{"formula": "the aqueous equilibrium [TiO(OH)4]²⁻ + C3H6O3 ⇌ [TiO(C3H4O3)(OH)2]²⁻ + 2 H2O", "case": "ligand, in any protonation state: L-lactate", "xc": "ωB97M-V/SMD//B3LYP-D4 with no outer waters", "remark": "not checked against measurements, and ωB97M-V/SMD's mean absolute error on binding constants is 9.3 log units", "decadic logarithm of Keq at 25 °C": 15.3, "standard-state reaction Gibbs free energy (25 °C) [kJ mol⁻¹]": -87.4}
{"formula": "hydroxylated cubic bixbyite Y₂O₃(111) at a bridging OH coverage of 3.1 per nm²", "case": "band of the symmetric Si-C stretch of CH3 bonded to Si (one mode per cell) at the reacting site after the step O-H* + SiMe3(NMe2) → O-SiMe3* + HNMe2, cell area 1.9 nm²", "xc": "r2SCAN+rVV10", "remark": "the product may have lower forms", "average length of the stretching bonds [Å]": 1.880, "Cartesian spring constant between the bonded atoms along the internuclear axis [eV/Å²]": 13.9}
{"formula": "clean InN(11-20)", "case": "reaction N2H4(g) → NH2* + NH2* (dissociative adsorption; NH2 goes to the N atom and NH2 to the In atom) at two bonded surface atoms (bare In and bare N), 1.40 nm² cell", "xc": "transition-state theory on rev-vdW-DF2//r2SCAN+rVV10", "remark": "r2SCAN+rVV10 missed its lab check on barriers; a higher saddle may lie on the way", "log rate (base 10, s⁻¹ per free site) with the gas at 1 Torr as the initial state, at 550 °C": -5.3, "log rate (base 10, s⁻¹ per free site) with the gas at 1 Torr as the initial state, at 700 °C": -4.1, "log10 k_ads→TS (k in s⁻¹) at 400 °C": -8.2, "log10 k_ads→TS (k in s⁻¹) at 550 °C": -4.0, "log10 k_ads→TS (k in s⁻¹) at 700 °C": -1.2}
{"formula": "hydroxylated tetragonal SrTiO₃(001) surface with SrO termination in reconstructed form, carrying OH that bridge two Sr and lattice OH, after 1.7 OH per nm² were exchanged for Cl", "case": "reaction OH(surface) + HCl(g) → Cl(surface) + H2O(g), 1.21 nm² surface cell", "xc": "HSE06//r2SCAN+rVV10", "remark": "not checked against measurements", "mean differential reaction energy over the range from zero to this coverage [eV]": -1.10, "avg. reaction energy, initial coverage 0.8 nm⁻², final coverage as stated [eV]": -1.05}
{"formula": "aqueous reaction between the NH₂O⁻ anion and Si(SiH₃)(OH)₂-H (a cluster analogue of silicon) that breaks the Si–H bond", "case": "1 M etchant, 3 more waters treated explicitly, associative channel", "xc": "LC-ωPBE-D3(BJ)/SMD//B3LYP-D4", "remark": "this method missed its lab check", "ΔGRC relative to isolated reactants (T = 25 °C) [kJ mol⁻¹]": -24.5, "relative Gibbs energy of TS1 (Si-O bond forming and H transfer, 25 °C, separated reactants taken as zero) [kJ mol⁻¹]": 7.3, "relative free energy ΔG of the adduct IM1 at 25 °C (separated reactants taken as zero) [kJ mol⁻¹]": -5.0, "G_rel(TS2) at 25 °C (Si–H bond rupture, isolated reactants = 0) [kJ mol⁻¹]": 46.8, "relative free energy of the bond-cleaved second intermediate bearing a new group on its center (25 °C, sum of isolated reactants set to zero) [kJ mol⁻¹]": 12.2, "ΔG(separated reactants → H-transfer TS3) at 25 °C [kJ mol⁻¹]": 19.9}
{"formula": "hexagonal La₂O₃", "sg": "P3̄m1, #164", "case": "vanadium substitutional on lanthanum, charge +1, spin 1/2, about Cs symmetry, nucleus: La with 7 O at 2.36 to 2.64 Å, 4.0 Å from the atom with the most spin, mean of 2 alike", "xc": "PBEsol on HSE06 geometries", "integrated spin magnetization in the atom's Voronoi volume [electrons]": 0.001}
{"formula": "InP", "sg": "F4̄3m, #216", "case": "In knock-on, 14.3 eV PKA bonded to 4 P, 144-atom supercell, 0 K, recoil along [0.34 0.92 -1], 49° from the direction to a bonded neighbor, impact parameter 1.0 Å relative to the In atom 4.0 Å ahead, single trajectory", "xc": "r2SCAN molecular dynamics", "displacement of the primary knock-on atom from its lattice site at 7.5 fs [Å]": 0.37, "displacement of the primary knock-on atom from its lattice site at 9.83 fs [Å]": 0.48, "displacement of the primary knock-on atom from its lattice site at 14.58 fs [Å]": 0.70, "displacement of the primary knock-on atom from its lattice site at 21.98 fs [Å]": 1.04, "displacement of the primary knock-on atom from its lattice site at 35.14 fs [Å]": 1.59, "displacement of the primary knock-on atom from its lattice site at 49.75 fs [Å]": 2.14}
{"formula": "16-formula-unit cell of α-PbO₂-phase TiO₂ containing 1 La and 1 Sb in place of Ti atoms", "case": "most stable configuration found, fully relaxed cell", "xc": "DFT (PBEsol)", "remark": "the same calculation in r2SCAN+rVV10 missed its lab check; the rutile cell is partly reconstructed; the rutile cell can't hold a distortion that may lower it; the α-PbO2-type cell is partly reconstructed; these methods wrongly put other TiO2 phases below rutile; the α-PbO2-type cell's phonons weren't tested", "relative phase energy E − E(rutile) [meV per formula unit]": -53.6}
{"formula": "elementary step cyclo[CCCHCH(O)CHCH]* + O* -> cyclo[CCCHCCH(O)CH]* + OH* on the Ir(100) surface", "xc": "harmonic transition-state theory on optB88-vdW//rev-vdW-DF2", "remark": "the same calculation in rev-vdW-DF2 missed its lab check on barriers", "base-10 logarithm of the per-site forward rate constant in s⁻¹ at 200 °C and unit coverages": -2.0, "base-10 logarithm of the per-site forward rate constant in s⁻¹ at 300 °C and unit coverages": 0.6, "base-10 logarithm of the per-site forward rate constant in s⁻¹ at 400 °C and unit coverages": 2.4, "log₁₀(k_−1/s⁻¹), reverse step, per site with θ = 1 for each reacting adsorbate, T = 300 °C": 8.9}
{"formula": "(2×1) Ge(100) with Cl on every dimer atom, one each", "case": "etch step (*Ge)2(*GeCl)GeCl + Br(g) → (*Ge)2GeBrCl + *GeCl• (Br• breaking the Ge-Ge dimer bond), 1.28 nm² surface cell", "xc": "r2SCAN+rVV10", "remark": "without the halogen atom's spin-orbit coupling", "zero-point correction to the adsorption energy before reaction [eV]": 0.01, "ΔZPE of reaction (separated reactants → product) [eV]": 0.02}
{"formula": "AlAs (F-43m) with Zn on 3.12% of the Al sites (6.8×10²⁰ cm⁻³)", "case": "periodic array of neutral dopants, at the undoped r2SCAN lattice, no spin-orbit coupling", "xc": "LAK on r2SCAN geometries", "remark": "the same calculation in HSE06 missed its lab check", "optical effective mass m*_opt (undoped host, rigid bands, same hole concentration) [m_0]": 0.568, "unscreened Drude plasma frequency of the pure host with equivalent rigid-band hole doping [eV]": 1.29}
{"formula": "baddeleyite-type HfO₂", "case": "zirconium substitutional on hafnium adjacent to an oxygen interstitial (Zr_Hf–Oᵢ), charge +1, spin 1/2, about C1 symmetry, nucleus: O with 1 O at 1.37 Å, 1 Zr at 2.18 Å and 2 Hf at 2.58 to 2.78 Å, part of the defect and with the most spin", "xc": "PBEsol on HSE06 geometries", "remark": "this charge is never the stable one", "isotropic part of the ¹⁷O hyperfine tensor [MHz]": -20.2, "axial component of the ¹⁷O hyperfine tensor, (A∥ − A_iso)/2 [MHz]": -82.6, "integrated spin magnetization in the atom's Voronoi volume [electrons]": 0.453}
{"formula": "polar orthorhombic (Pca21) HfO₂ with Sr on 6.25% of the cation sites and compensating vacancies on 3.12% of the O sites", "case": "(001) film, +2% biaxial strain, one Hf₃₀Sr₂O₆₂ SQS, lowest-barrier unconstrained switching path found, 32 f.u.", "xc": "HSE06 on r2SCAN+rVV10 geometries", "calculated bandgap (at the transition state) [eV]": 5.5}
{"formula": "(101) surface of α-cristobalite SiO₂ with 4.9 Q³ silanols/nm²", "case": "band of the wag of CH2 bonded to two C (mixed with the bend of CH bonded to two C and Ir; C-C stretch of CH2 bonded to two C; the higher in wavenumber of 2 such; one mode per cell) at the reacting site after the step O-H* + Ir(MeCp)(chd) → O-Ir(chd)* + MeCpH (chd = 1,3-cyclohexadiene), cell area 1.6 nm²", "xc": "rev-vdW-DF2", "remark": "such values missed their lab check in r2SCAN+rVV10; the product may have lower forms", "harmonic frequency ω [cm-1]": 1316}
{"formula": "NH₂ on Rh(100)", "case": "surface cell area 1.16 nm²", "xc": "r2SCAN+rVV10//rev-vdW-DF2", "mean reaction energy per adsorbate for forming the adlayer from NH₃(g) and H₂(g), at 11.2 nm⁻² [eV]": -0.35, "mean reaction energy per adsorbate for forming the adlayer from NH₃(g) and H₂(g), at 12.0 nm⁻² [eV]": -0.25, "mean reaction energy per adsorbate for forming the adlayer from NH₃(g) and H₂(g), at 13.8 nm⁻² [eV]": -0.08}
{"formula": "(110)-oriented tungsten with 3.5 × 10¹⁴ oxygen atoms/cm² added to its bare surface", "case": "recoil ejection of WO from the surface, WO with its shared ligands kicked outward normal to the surface, its W bonded to 10 surface W atoms and its O atoms making 2 bonds to surface W, W 1.15 Å under the uppermost atom, 0.85 nm², 0 K, one run at 11.77 eV recoil, fragment being the kicked atoms carrying any ligands that held on, minus any that split away", "xc": "r2SCAN molecular dynamics", "spin moment integrated in the departing fragment's atomic spheres at 195.16 fs [Bohr magnetons]": 4.37, "spin moment integrated in the departing fragment's atomic spheres at 267.15 fs [Bohr magnetons]": 4.50, "spin moment integrated in the departing fragment's atomic spheres at 363.15 fs [Bohr magnetons]": 4.54}